Calculated properties

compound  space group  system  functional  remark  result
CuRh2Si  P4/mmm  Rh_Cu^{0}, 32-atom host supercell  vdW-DF-C09  -  electronic density of states near the Fermi level (within about 0.4 eV) 0.616 states/eV per atom
SnCaGe3O9  C2  -  HSE06  -  ΔEf -2.0 eV/atom
Sn3GeO8  C222  V_O^{0} (site 2 of 3), 36-atom simulation cell, with respect to the elemental phases  HSE06  doubtful: it includes the strain energy of another functional's geometry  formation energy 3.9 eV
Ga3In5As8  P3m1  V_As^{0} (next to 4 In), 32-atom host supercell  r²SCAN+rVV10  doubtful  net spin magnetization integrated over the cell 0.335 Bohr magnetons; largest single-site spin moment (m_max) 0.025 Bohr magnetons